Calculated properties

SnF4(001), ligand transfer F* + BCl3 → Cl* + BFCl2, which hands Cl to a top Sn atom (originally bonded to 6 F; already with 1 Cl in place of as many F), 1.65 nm² cell | ωB97M-V//r²SCAN+rVV10 (remark: not checked against measurements; the product has a lower form) | ΔE_rxn (separated reactants → separated products) 1.04 eV | product desorption energy 0.70 eV
Pt(CH₃)₂(CO)₂ + CH₃CH₂I → Pt(C₂H₅)(CH₃)₂I(CO)₂ (gas phase, oxidative addition) | PW6B95-D3(BJ)//ωB97X-D3(BJ) (remark: the same calculation in ωB97M-V missed its lab check on activation energies; backside and radical paths weren't searched) | singlet TS enthalpy relative to isolated reactants (T = 298 K) 188.6 kJ/mol
gaseous Co(CO)2(NO)(PH3), name: dicarbonyl(nitrosyl)(phosphine)cobalt | G0W0@ωB97X-D3(BJ)//ωB97X-D3(BJ) (remark: not checked against measurements; spin-contaminated) | BE of occupied level 19 (levels counted from the highest, degeneracies grouped) 18.9 eV | BE of occupied level 20 (levels counted from the highest, degeneracies grouped) 19.1 eV | BE of occupied level 21 (levels counted from the highest, degeneracies grouped) 20.5 eV | BE of occupied level 22 (levels counted from the highest, degeneracies grouped) 21.8 eV | BE of occupied level 23 (levels counted from the highest, degeneracies grouped) 21.9 eV | BE of occupied level 24 (levels counted from the highest, degeneracies grouped) 22.1 eV
iron adatom on rhodium (111) | transition-state theory on RPBE with PBEsol's prefactor (remark: the same calculation in r2SCAN+rVV10 missed its lab check on barriers) | single-path hopping rate in the most favourable direction at 25 °C 3e+09 s⁻¹ | single-path hopping rate in the most favourable direction at 100 °C 1.2e+10 s⁻¹ | single-path hopping rate in the most favourable direction at 250 °C 5.7e+10 s⁻¹ | single-path hopping rate in the most favourable direction at 400 °C 1.4e+11 s⁻¹
amorphous In-Zn oxide (In:Zn = 1:2), O atom (neighbours Zn at 1.99 Å (which has 4 O), Zn at 2.09 Å (4 O), In at 2.10 Å (5 O), In at 2.25 Å (6 O); 1.68 Å from the defect) at an O vacancy (charge +2; the missing O was bonded to 2 In and 2 Zn; nearest metals Zn at 1.9 Å, In at 1.9 Å, Zn at 2.0 Å, In at 2.5 Å and Zn at 3.0 Å), 1 eV broadening, energy scale calibrated to ZnO's measured peak | LAK with a full core hole on r²SCAN geometries (remark: such values missed their lab check; a learned potential made the glass) | O K-edge XANES onset energy at σ = 0.25 Mb 531.38 eV | O K-edge absorption centroid position in the 528–548 eV window 538.47 eV | 1st peak energy in O K-XANES (of 5 peaks) 532.7 eV | O K-edge NEXAFS peak energy (2nd peak out of 5) 534.4 eV | O K-edge absorption peak energy (3rd of 5 peaks) 537.1 eV | O K-edge NEXAFS peak position (4th of 5) 542.8 eV
P2O5-SiO2 glass with an atomic ratio Si:P of 8:1 (model composition Si₃₂P₄O₇₄), reaction P=O + HCl → P(Cl)-OH of one molecule with one P=O bond, min. found across such bonds | r²SCAN on r²SCAN+rVV10 geometries (remark: barely checked against measurements; the glass is a bond-switching model; probably about 0.2 eV too low, to judge by coupled cluster on molecules) | ETS (vs. free gas + empty glass) 1.04 eV
hafnon (HfSiO₄), vanadium diffusing interstitially, path: the lowest for long-range travel along one line, charge +2 | r2SCAN meta-GGA (remark: the supercell may bias an open shell's anisotropy; not checked against measurements) | minimum eigenvalue of ΔPij = Pij(saddle) − ⟨Pij(ground state)⟩, averaged over orientations, P being the elastic dipole tensor (positive for expansion) -3.9 eV | middle eigenvalue of ΔP = P_saddle − ⟨P_ground state⟩, with ⟨ ⟩ the average over orientations (positive for lattice expansion) 2.8 eV | maximum eigenvalue of the elastic dipole difference P_saddle − ⟨Pgs⟩, with ⟨ ⟩ the average over orientations (positive = expansive) 8.8 eV
half a monolayer of O in threefold-hollow sites on Mo(110), 2×1, band of the Si-O stretch of O bonded to three Mo and Si (mixed with the symmetric Mo-O stretch of O bonded to three Mo and Si; one mode per cell) at the reacting site after the step SiMe3(NMe2) → SiMe3* + NMe2*, cell area 1.1 nm² | rev-vdW-DF2 (remark: the product may have lower forms) | mean bond distance of the stretching bonds 1.729 Å
monoclinic ZrO2 in P21/c, Ti on Zr's site next to interstitial O, charge +1, spin 1/2, about C1 symmetry, nucleus: O with 1 O at 1.35 Å and 3 Zr at 2.20 to 2.78 Å, part of the defect and with the most spin | r²SCAN on HSE06 geometries (remark: the sign means little, as η is near 1) | ¹⁷O quadrupole coupling constant 13.3 MHz
antipolar Pbca phase of Hf₀.₅Zr₀.₅O₂ with Gd substituted on 12.5% of the cation sites and 3.12% of the O sites vacant for charge compensation, lattice-matched to the polar phase's (001) plane under 0% biaxial strain, own minimum-energy orientation, cation disorder from a single Hf₁₄Zr₁₄Gd₄O₆₂ SQS | r2SCAN meta-GGA (remark: not checked against measurements) | ΔE relative to the polar Pca2_1 film 1.0 meV per formula unit
ferromagnetic Ni(100) with subsurface interstitial S, S: 1.8 at./nm², strongest-binding site 2.15–4.3 Å deep | rev-vdW-DF2 (remark: a host atom moved far off its site) | height h of S above the top atoms of the bare surface -2.38 Å | S–Ni nearest-neighbour distance 2.05 Å | net Bader charge of S -0.49 e | change in slab magnetic moment -2.2 μ_B
clean In₀.₅Ga₀.₅As(110), As atom (bonded to 3 H, and to Ga of the surface) of intact adsorbed AsH3, adsorbed at an areal density of 0.69/nm² | PBEsol ΔSCF on r²SCAN+rVV10 geometries (remark: not checked against measurements; the alloy is an ordered stand-in) | As 3d5/2 core-level shift with respect to As bound to 3 H atoms in gaseous AsH₃ -1.08 eV